Calculated properties

[r²SCAN+rVV10] lanthanum- and scandium-doped Pca2_1 Hf₀.₅Zr₀.₅O₂ with the two dopants on 3.12% and 3.12% of the cation sites respectively and 1.56% of the O sites vacant for charge compensation, zero stress, single Hf₁₅Zr₁₅LaScO₆₃ SQS, homogeneous polarization switching via the tetragonal phase (remark: the tetragonal structure is distorted): average volume per cation in the transition-state structure = 33.91 Å³, theoretical VBM–CBM gap (at the transition state) = 4.32 eV
[rev-vdW-DF2] the reaction MoO2Cl2* + SiH3* → MoO2Cl* + SiH3Cl* on Mo(321) (remark: this method puts whole depositions too far uphill): reaction energy with each species adsorbed separately = 1.15 eV